DFT results

With r²SCAN, we obtain for BaSrAsI in P63mc a volumetric mass density of 4.51 g/cm³ and a cohesive energy of 3.71 eV per atom.
Calculations on LuLiO2 in I41/amd, #141 with r²SCAN yield a volumetric mass density of 7.50 g/cm³, an energy above the convex hull of competing phases of 7 meV/atom and a cohesive energy of 6.07 eV per atom.
With r²SCAN+U+rVV10, we obtain for TiCuCl6 in P-1, #2 a volumetric mass density of 2.86 g/cm³ and an energy above the convex hull of competing phases of 58 meV/atom.
With r²SCAN+rVV10, we obtain for SrBrCl in Pnma, #62 a volumetric mass density of 3.85 g/cm³, an energy above the convex hull of competing phases of 69 meV/atom and a cohesive energy of 4.22 eV per atom.
With r²SCAN+rVV10, we obtain for Mn4RbAsTe3 in Amm2, #38 a volumetric mass density of 4.50 g/cm³, an energy above the convex hull of competing phases of 34 meV/atom and a cohesive energy of 3.47 eV per atom.
With r²SCAN+rVV10, we obtain for CrCsBr2Cl in C2221, #20 a volumetric mass density of 4.31 g/cm³, an energy above the convex hull of competing phases of -1 meV/atom and a cohesive energy of 3.37 eV per atom.
With r²SCAN, we obtain for BaAl2ThO6 in P4/mmm a volumetric mass density of 7.70 g/cm³ and a cohesive energy of 6.72 eV per atom.
Calculations on Tc4NbSc in F-43m, #216 with r²SCAN yield a volumetric mass density of 9.00 g/cm³, an energy above the convex hull of competing phases of 124 meV/atom, a cohesive energy of 6.11 eV per atom and an electronic DOS g(E_F) of 1.14 per eV per atom.
With r²SCAN+rVV10, we obtain for ScCuEuTe3 in Cmcm, #63 a volumetric mass density of 6.65 g/cm³, an energy above the convex hull of competing phases of -7 meV/atom and a cohesive energy of 4.33 eV per atom.
With r²SCAN, we obtain for CuNi3MnMg in R3m, #160 a volumetric mass density of 6.98 g/cm³, an energy above the convex hull of competing phases of 65 meV/atom, a cohesive energy of 3.92 eV per atom and an electronic DOS g(E_F) of 0.68 per eV per atom.
Calculations on NiBe9 in R3m (no spin) with r²SCAN yield a volumetric mass density of 2.84 g/cm³, a cohesive energy of 3.93 eV per atom and an electronic DOS g(E_F) of 0.15 per eV per atom.
With r²SCAN, we obtain for anti-bixbyite Be3P2 a volumetric mass density of 2.23 g/cm³, an energy above the convex hull of competing phases of 28 meV/atom and a cohesive energy of 3.94 eV per atom. Experimentally, Be3P2 (Ia-3) has a density of 2.25 g/cm³ (cubic, anti-Mn2O3 type, 298 K).
With r²SCAN, we obtain for W2ScNaO8 in C2/c, #15 a volumetric mass density of 6.48 g/cm³, an energy above the convex hull of competing phases of 26 meV/atom and a cohesive energy of 6.30 eV per atom. As measured, W2ScNaO8 (P2/c) has a density of 6.34 g/cm³ (single crystal).
Calculations on Ni2ScSbO6 in R3 with r²SCAN+rVV10 yield a volumetric mass density of 5.89 g/cm³, an energy above the convex hull of competing phases of 1 meV/atom and a cohesive energy of 5.45 eV per atom.
With r²SCAN, we obtain for K4SiSe4 in P-421c, #114 a volumetric mass density of 2.81 g/cm³ and a cohesive energy of 3.23 eV per atom.
With r²SCAN, we obtain for ScNaF4 in P1, #1 a volumetric mass density of 3.77 g/cm³ and a cohesive energy of 5.25 eV per atom.
With r²SCAN+U, we obtain for V3K2O5 in Cm, #8 a volumetric mass density of 4.34 g/cm³, an energy above the convex hull of competing phases of 45 meV/atom and an electronic DOS g(E_F) of 0.14 per eV per atom.
Calculations on BaSi3 in P63/mmc, #194 with r²SCAN yield a volumetric mass density of 3.92 g/cm³, an energy above the convex hull of competing phases of 116 meV/atom, a cohesive energy of 4.24 eV per atom and an electronic DOS g(E_F) of 0.34 per eV per atom.
With GGA-PBE, we obtain for TaNi3 in I4/mmm a volumetric mass density of 11.93 g/cm³, an energy above the convex hull of competing phases of 38 meV/atom, a cohesive energy of 5.93 eV per atom and an electronic DOS g(E_F) of 0.50 per eV per atom.
Calculations on PdCuO2 in I4122, #98 with r²SCAN yield a volumetric mass density of 7.24 g/cm³, an energy above the convex hull of competing phases of -28 meV/atom and a cohesive energy of 4.13 eV per atom.
Calculations on AlMg2LiGe2 in P-4m2, #115 with r²SCAN yield a volumetric mass density of 3.21 g/cm³, an energy above the convex hull of competing phases of 76 meV/atom, a cohesive energy of 3.00 eV per atom and an electronic DOS g(E_F) of 0.06 per eV per atom.
Calculations on Li6TeO6 in R-3, #148 (spin-restricted) with GGA-PBE yield a volumetric mass density of 3.21 g/cm³ and a cohesive energy of 4.17 eV per atom.
Calculations on Co2Y2H9 in C2/m, #12 with r²SCAN yield a volumetric mass density of 4.65 g/cm³, an energy above the convex hull of competing phases of 90 meV/atom, a cohesive energy of 3.38 eV per atom and an electronic DOS g(E_F) of 0.03 per eV per atom.
Calculations on LaFe2P4 in I4/mmm with r²SCAN yield a volumetric mass density of 5.43 g/cm³, an energy above the convex hull of competing phases of 155 meV/atom, a cohesive energy of 4.51 eV per atom and an electronic DOS g(E_F) of 0.58 per eV per atom.